Simulation summary

Within DFT (r2SCAN), the (110) surface plane of Ca₃GaO (space group Pm3̄m) (2 Ca termination above CaGaO and, on the other side, CaGaO termination above 2 Ca) is found to have an average surface energy of the two slab faces of 1.04 J m-2 and an average tensile surface stress (τ11 + τ22)/2 of 0.4 N/m.
Within DFT (r2SCAN), a vacant oxygen site adjacent to germanium-site aluminum in α-quartz GeO₂ (remark: a lower state of Al_Ge–v_O(+2) may be missing) is found to have an Eb for (Al_Ge–Va_O)[2+] from Al_Ge[0] + Va_O[2+] (> 0 is attractive) of 0.54 eV.
Within hybrid DFT (HSE06), the (110) surface of SbS2 (space group C2/m) (ending in Sb over SbS, from the bulk band edges) is found to have an IP of 5.18 eV.
enargite-type Cu₃PS₄ was studied in r2SCAN with HSE06 band edges, where its p-type doping limit above the VBM equals -1.15 eV and its depth of the n-type pinning level below EC equals 1.10 eV.